First-principles data

* clean W(110) surface, reaction HfCl4 → HfCl3* + Cl* at a full inhibitor layer of acetic acid (bound by AcOH → C2H3O2* + ½ H2; 7.4 per nm²), less one molecule per cell,, supercell area of 1.48 nm²: rev-vdW-DF2//r²SCAN+rVV10 (remark: not checked against measurements; the inhibitors move aside, over an unknown barrier) apparent activation energy relative to the separated reactants 1.98 eV, barrier height measured from the adsorbed state 2.30 eV, ΔE‡ shift of the TS level by the inhibitor (inhibited − uninhibited, best site on each) 4.59 eV, ΔE, separated reactants → adsorbed products 0.88 eV
* TiN(111), with a full layer of O in the places of the next N, and H on one O in three, reaction O-H* + MoO2Br2 → O-MoOBr2(OH)*, 0.93 nm² cell: rev-vdW-DF2//r²SCAN+rVV10 (remark: r2SCAN+rVV10 missed its lab check on barriers) apparent activation energy relative to the separated reactants -0.92 eV
* clean Cu(111) surface, reaction SiH3(NiPr2) → SiH2(NiPr2)* + H* (SiH3(NiPr2) = (diisopropylamino)silane) at a full inhibitor layer of butanethiol (bound by BuSH → C4H9S* + ½ H2; 6.1 per nm²), less one molecule per cell,, supercell area of 1.48 nm²: r²SCAN+rVV10 (remark: not checked against measurements) apparent activation energy relative to the separated reactants 1.21 eV, barrier height measured from the adsorbed state 1.74 eV, ΔE, separated reactants → adsorbed products 0.75 eV
* clean Mo(110) surface, reaction SiH3(NiPr2) → SiH2(NiPr2)* + H* (SiH3(NiPr2) = (diisopropylamino)silane) at a full inhibitor layer of butanethiol (bound by BuSH → C4H9S* + ½ H2; 5.9 per nm²), supercell area of 1.54 nm²: rev-vdW-DF2//r²SCAN+rVV10 (remark: not checked against measurements; the inhibitors move aside, over an unknown barrier; the top may be a constrained point on the way into the layer) apparent activation energy relative to the separated reactants 3.31 eV
* bare Ru(0001), reaction [C2H3O2]* + Ru(cymene)(chd) → [C2H3O2]Ru(cymene)* + chd (Ru(cymene)(chd) = (1,3-cyclohexadiene)(p-cymene)ruthenium) at a full inhibitor layer of acetic acid (bound by AcOH → C2H3O2* + ½ H2; 7.6 per nm²), 1.57 nm² cell: optB88-vdW//r²SCAN+rVV10 (remark: not checked against measurements; from a constrained structure, not a true saddle; the constraint may raise the top) apparent activation energy relative to the separated reactants 2.31 eV, barrier height measured from the adsorbed state 3.06 eV
* SiO2 glass, reaction Si-O + H2S → Si-SH + H-O of one molecule with one Si-O bond, attack on the Si of an SiO4 unit at one 1.63 Å bond chosen for a low saddle point, leaving O shared by 2 Si with a bridging angle of 117°: r²SCAN+rVV10 (remark: barely checked against measurements; a learned potential made the glass; probably about 0.2 eV too low, to judge by coupled cluster on molecules) E_TS (vs. free gas + empty glass) 1.10 eV, activation energy relative to the molecule's lowest-energy state next to the bond 1.38 eV
* amorphous Si3N4 with 4.3 NH2 and 4.3 NH per nm², reaction N-H* + Hf(MeCp)2Me(OMe) → N-Hf(MeCp)2(OMe)* + CH4 (Hf(MeCp)2Me(OMe) = methoxo(methyl)bis(methylcyclopentadienyl)hafnium) at a full inhibitor layer of acetic acid (bound by AcOH + NH2* → C2H3O2* + NH3; 4.3 per nm²), 1.16 nm² cell: HSE06-D3(BJ)//r²SCAN+rVV10 (remark: not checked against measurements; a spectator ligand has slipped on or left its metal; its edge-sharing tetrahedra may be unusually reactive; one patch of a glass that a learned potential made; the slab has a lower form) apparent activation energy relative to the separated reactants 1.91 eV, barrier height measured from the adsorbed state 2.78 eV, ΔE‡ shift of the TS level by the inhibitor (inhibited − uninhibited, best site on each) 1.99 eV, ΔE, separated reactants → adsorbed products 0.70 eV, reaction energy including product desorption, relative to the separated reactants -0.21 eV
* SiOₓ (amorphous, x = 1.5, cell formula Si44O66), reaction Si-O + H2O → Si-OH + H-O of one molecule with one Si-O bond, mean of representative bonds, n = 3: rev-vdW-DF2 on r²SCAN+rVV10 geometries (remark: barely checked against measurements; the glass is a bond-switching model; probably about 0.2 eV too low, to judge by coupled cluster on molecules; at some sites the attacked bond doesn't fully break; at some sites a higher saddle may lie on the way) E_TS (vs. free gas + empty glass) 1.36 eV, activation energy relative to the molecule's lowest-energy state next to the bond 1.64 eV
* hydrogenated a-SiCN containing 39 atom % H (Si36N22C28H54 supercell), reaction Si-N + HCl → Si-Cl + H-N of one molecule with one Si-N bond, at one 1.77 Å bond picked for a low transition state, with the attacked Si bonded to 1 H, 1 N and 2 C, and the leaving N to 1 H and 2 Si at angles of 114° and 121° to the bond: rev-vdW-DF2 on r²SCAN+rVV10 geometries (remark: barely checked against measurements; the glass is a bond-switching model; probably about 0.2 eV too low, to judge by coupled cluster on molecules; the highest of 2 saddles; a higher saddle may lie on the way) E_TS (vs. free gas + empty glass) -0.15 eV, activation energy relative to the molecule's lowest-energy state next to the bond 0.23 eV
* P-doped silica glass (PSG, atomic P/Si = 1/8, Si32P4O74 supercell), reaction Si-O + H2O → Si-OH + H-O of one molecule with one Si-O bond, one bond chosen as representative, 1.6 Å long, coordination 4 O at the attacked Si and 2 Si at the leaving O, angle at that O 161°: r²SCAN+rVV10 (remark: barely checked against measurements; the glass is a bond-switching model; probably about 0.2 eV too low, to judge by coupled cluster on molecules) E_TS (vs. free gas + empty glass) 1.37 eV, activation energy relative to the molecule's lowest-energy state next to the bond 1.79 eV
* Si2N2O glass, reaction Si-O + H2O → Si-OH + H-O of one molecule with one Si-O bond, attack on Si bonded to 1 O and 3 N, cleaving one typical 1.64 Å bond to O that bridges 2 Si at 114°: rev-vdW-DF2 on r²SCAN+rVV10 geometries (remark: barely checked against measurements; a learned potential made the glass; probably about 0.2 eV too low, to judge by coupled cluster on molecules; the attacked bond doesn't fully break) E_TS (vs. free gas + empty glass) 2.02 eV
* clean Pt(111) surface, reaction MoO2Cl2 → MoO2Cl* + Cl* at a full inhibitor layer of 3-hexyne (bound by hexyne → C6H9* + ½ H2; 3.0 per nm²), supercell area of 1.67 nm²: optB88-vdW//r²SCAN+rVV10 (remark: not checked against measurements; an unconfirmed saddle) apparent activation energy relative to the separated reactants 1.48 eV, barrier height measured from the adsorbed state 2.31 eV, ΔE‡ shift of the TS level by the inhibitor (inhibited − uninhibited, best site on each) 2.58 eV
* a-Al2O3 with an OH site density of 7.2 sites/nm², reaction [C2H3O2]* + MoF6 → F* + [C2H3O2]MoF5* at a full inhibitor layer of acetic acid (bound by AcOH + OH* → C2H3O2* + H2O; 5.4 per nm²), less one molecule per cell,, supercell area of 1.11 nm²: r²SCAN+rVV10 (remark: not checked against measurements; from a constrained structure, not a true saddle; one patch of a glass that a learned potential made; the reference layer relaxed to a lower form; the slab has a lower form) apparent activation energy relative to the separated reactants 0.25 eV, barrier height measured from the adsorbed state 0.82 eV
* porous organosilicate glass (SiCOH) with two methyl groups to three Si (modelled as Si27C18O45H54), reaction Si-CH3 + H2O → Si-OH + CH4 of one molecule with one Si-CH3 bond, at one 1.84 Å bond picked for a low transition state, with the attacked Si bonded to 3 O and 1 C, and the leaving C to 3 H and 1 Si at angles of 110°, 111° and 111° to the bond: rev-vdW-DF2 on r²SCAN+rVV10 geometries (remark: barely checked against measurements; the glass is a bond-switching model; probably about 0.2 eV too low, to judge by coupled cluster on molecules; includes a lasting rearrangement of the glass) E_TS (vs. free gas + empty glass) 1.56 eV
* amorphous MoO3 with 4.1 OH/nm² (model of the native oxide on Mo), reaction MoCl5 → MoCl4* + Cl* at a full inhibitor layer of ethanol (bound by EtOH + OH* → C2H5O* + H2O; 3.4 per nm²), less one molecule per cell,, supercell area of 1.46 nm²: rev-vdW-DF2//r²SCAN+rVV10 (remark: not checked against measurements; from a constrained structure, not a true saddle; one patch of a glass that a learned potential made; the top may be a constrained point on the way into the layer) apparent activation energy relative to the separated reactants -0.50 eV, ΔE‡ shift of the TS level by the inhibitor (inhibited − uninhibited, best site on each) 0.24 eV
* a-HfO2 with an OH site density of 6.7 sites/nm², reaction O-[C5H13O2Si]* + HfCp(NMe2)3 → O-Hf(C5H5)(NMe2)2* + [C5H13O2Si]NMe2* (HfCp(NMe2)3 = (cyclopentadienyl)tris(dimethylamido)hafnium) at a full inhibitor layer of trimethoxy(propyl)silane (bound by Si(nPr)(OMe)3 + H* → SiC5H13O2* + CH4O; 2.5 per nm²), less one molecule per cell,, supercell area of 1.19 nm²: rev-vdW-DF2//r²SCAN+rVV10 (remark: not checked against measurements; a higher saddle may lie on the way; an unconfirmed saddle; one patch of a glass that a learned potential made) apparent activation energy relative to the separated reactants 1.21 eV, barrier height measured from the adsorbed state 2.14 eV